Compound	Symmetry	Method	Electron–phonon coupling constant times mean square phonon energy in r2SCAN [meV²]	ω$_{log}$ (r2SCAN) [meV]
Y$_{2}$GeSi$_{2}$	Immm	r2SCAN	141	13.7